compound; space group; system; functional; remark; result
In7P3As3Sb; Imm2; +1.12% shear strain between [100] and [001]; r2SCAN; -; "energy relative to the unstrained cell 0.427 meV/atom; shear stress 0.434 GPa"
monoclinic Sn2AgNi3Sb; Cm; -1.5% (100) biaxial strain; MACE-MPA-0 (machine-learned potential); -; "energy relative to the unstrained cell 3.239 meV/atom; mean in-plane stress, positive in tension -1.942 GPa"
orthorhombic ZnCaSrP2; Cmc2_1; -1% (001) biaxial strain; r2SCAN; -; "energy relative to the unstrained cell 1.773 meV/atom; mean in-plane stress, positive in tension -1.172 GPa"
triclinic CsGeTaS5; P-1; +1.2% (001) biaxial strain; PBEsol; -; "energy relative to the unstrained cell 0.566 meV/atom; mean in-plane stress, positive in tension 0.399 GPa"
K3AsP2; C2/c; +1.6% uniaxial strain along [100]; PBEsol; -; "energy relative to the unstrained cell 0.100 meV/atom; uniaxial stress, positive in tension 0.086 GPa"
orthorhombic TiAl2O5; Pnnm; (010) plane strained biaxially by +3%, remaining dimensions unchanged; PBEsol; doubtful: two programs disagree under PBEsol; energy relative to the unstrained cell 20.82 meV/atom
trigonal CuAgF6; P312; +2.4% shear, axes [1-100] and [0001]; PET-MAD-S 1.6 (machine-learned potential); -; "energy relative to the unstrained cell 0.367 meV/atom; shear stress 0.485 GPa"
La2NiO4; I4/mmm; +1.8% shear strain between [100] and [001]; PBEsol; "not the ground state; doubtful"; "energy relative to the unstrained cell 0.839 meV/atom; shear stress 1.156 GPa"
Sc3S2; R-3m; -4.5% biaxial strain in the (10-10) plane; PET-OMAD-S (machine-learned potential); -; "energy relative to the unstrained cell 37.82 meV/atom; mean in-plane stress, positive in tension -7.448 GPa"
orthorhombic In4PtIrBa2; Amm2; +2% [010] uniaxial strain, lateral dimensions fixed; PET-OMat-S (machine-learned potential); -; "energy relative to the unstrained cell 2.649 meV/atom; uniaxial stress, positive in tension 1.528 GPa"
tetragonal Sn3Co2; P-4c2; +1% (001) biaxial strain; MACE-MPA-0 (machine-learned potential); -; "energy relative to the unstrained cell 1.959 meV/atom; mean in-plane stress, positive in tension 1.718 GPa"
tetragonal CoRb2F4; I4/mmm; uniaxially strained by -1% along [110]; PET-OMat-S (machine-learned potential); -; "energy relative to the unstrained cell 0.319 meV/atom; uniaxial stress, positive in tension -0.589 GPa"
rhombohedral AlInSb2; R3m; -1% (0001) biaxial strain; PET-OMAD-S (machine-learned potential); -; "energy relative to the unstrained cell 1.804 meV/atom; mean in-plane stress, positive in tension -0.926 GPa"
rhombohedral Hg2Cd5Te7; R3m; -1.5% (0001) biaxial strain; PBEsol; -; "energy relative to the unstrained cell 3.884 meV/atom; mean in-plane stress, positive in tension -1.138 GPa"
TiAl3-type Pt3V; -; +2.4% (001) biaxial strain; SevenNet-0 (machine-learned potential); -; "energy relative to the unstrained cell 9.963 meV/atom; mean in-plane stress, positive in tension 4.154 GPa"
rhombohedral PbMgSSe; R3m; uniaxially strained by +2.4% along [0001]; LDA; -; "energy relative to the unstrained cell 3.138 meV/atom; uniaxial stress, positive in tension 1.915 GPa"